compound	system	theory	remark	core-level Hf 4f7/2 binding-energy shift (relative to the substrate's own line) [eV]	initial-state part of the Hf 4f7/2 shift (relative to the substrate's own line) [eV]	final-state (screening) part of the Hf 4f7/2 shift (relative to the substrate's own line) [eV]
amorphous HfO2 with 6.7 OH per nm²	surface Hf atom (bonded to 6 O, and to N of the adsorbate; 3.1 Å below the adsorbate-free surface's top heavy atom) beside the adsorbed product of the step O-H* + O-Hf(C5H5)(NMe2)2* → (O)2Hf(C5H5)(NMe2)* + HNMe2 (earlier: HfCp(NMe2)3 binds at O-H and loses NMe2 as HNMe2), coverage 0.84 per nm²	r2SCAN ΔSCF on r2SCAN+rVV10 geometries	its lab check passed, but had no case like this; one small patch, and a learned potential made the glass; the product may have lower forms; less sure for a transition metal in a compound	0.44	0.44	0.00